First-principles data

When NpTaO₄ (P2/c, monoclinic) is calculated with DFT-HSE06, the computed minimum direct energy gap is 2.25 eV.
We ran GW (G0W0 from r²SCAN) on Sr3Co(CN)3 (P63/m) and found that its computed minimum direct energy gap is 2.42 eV, its VBM quasiparticle weight Z is 0.76, its spectral weight of the quasiparticle peak at the CBM is 0.78, its bandgap calculated with spin–orbit coupling (SOC) is 2.08 eV and its computed E_g^dir (with SOC) is 2.42 eV.